amorphous Sc2O3, one Ne atom, at one cell's lowest site, centred 2.21 Å from the nearest atom of the undisturbed glass, closest contact Ne to Sc 2.28 Å; PBE0-D3(BJ) on r²SCAN+rVV10 geometries (remark: not checked against measurements; a learned potential made the glass); solution energy (from the free gas, negative if bound) 1.29 eV
Ti₂CN in I4₁/amd, tetragonal, titanium-site nickel, alloy with an ordered atomic arrangement; RPBE on r²SCAN geometries (remark: not checked against measurements); solution energy (against bulk Ni and bulk Ti) 4.73 eV
IrO₂ in P4₂/mnm, tetragonal, interstitial tantalum; PBEsol on r²SCAN geometries (remark: not checked against measurements); solution energy (against bulk Ta) 0.44 eV
Pd₂Si in P-62m, hexagonal, palladium-site beryllium, lowest-energy inequivalent site; RPBE on r²SCAN geometries (remark: not checked against measurements); solution energy (against bulk Be and bulk Pd) 1.00 eV
GeO₂ in the amorphous state, one N2 molecule, site of lowest insertion energy in one supercell, nearest atom of the unperturbed glass 3.22 Å from its center, tightest contact N–O 3.02 Å; PBE0-D3(BJ) on r²SCAN+rVV10 geometries (remark: not checked against measurements; a learned potential made the glass); solution energy (from the free gas, negative if bound) -0.31 eV
PtAl₂ in Fm-3m, cubic, S bound to the Pt vacancy, S adjacent to 8 Al, relative to the defect-free crystal and gas-phase S₂, pure Pt as reservoir for the removed Pt; r2SCAN (remark: not checked against measurements); solution energy (without zero-point energy) 0.65 eV; solution energy (with zero-point energy) 0.65 eV
TiAl₃ in I4/mmm, tetragonal, S bound to the Al vacancy, lowest-energy V_Al site, S coordination: 4 Ti + 8 Al, incl. E_f(V_Al), μ_S from S₂(g), μ_Al from pure Al; r²SCAN+rVV10 on rescaled r²SCAN geometries (remark: not checked against measurements); solution energy (without zero-point energy) -0.87 eV; solution energy (with zero-point energy from r2SCAN) -0.84 eV
ZrB2 in P6/mmm, interstitial Nb; optB86b-vdW on r²SCAN geometries (remark: not checked against measurements; may not be converged with the cell's size; it pushes an atom of B off its site); solution energy (against bulk Nb) 13.06 eV
NbSi₂ in P6₂22, hexagonal, niobium-site aluminum, chemical-potential range limited by precipitation of the pure elements or by vacancies forming spontaneously, without other compounds as competing phases; RPBE on r²SCAN geometries (remark: not checked against measurements); solution energy (Nb-rich, Al from bulk Al) 3.05 eV; solution energy (Si-rich, Al from bulk Al) 1.47 eV
added Au atom in a-Si₂N₂O, charge state +1, E_F at midgap, averaged over the lowest-energy site of each cell; DD-PBE0 on r²SCAN geometries (remark: not checked against measurements; a learned potential made the glass); solution energy (against a free Au atom) -0.40 eV
added V atom in a-Ru₅₀Ti₅₀, seeded in the largest open-volume sites and relaxed, site-averaged; r2SCAN (remark: not checked against measurements; a learned potential made the glass); solution energy (against bulk V) 0.22 eV
Ag in Fm-3m, cubic, nickel at a substitutional site; optB86b-vdW on r²SCAN geometries (remark: not checked against measurements); solution energy (against bulk Ni) 0.71 eV